First-principles data

formula & space group & case & functional & volume [Å³/atom] \\
\hline
ordered Hg₀.₅Zn₀.₅S₀.₇₅Se₀.₂₅ & P3m1 & - & GGA-PBE & 24.5 \\
γ-InSe & R3m & -3% uniaxial strain along [0001] & SevenNet-0+D3(BJ) (machine-learned potential) & 29.2 \\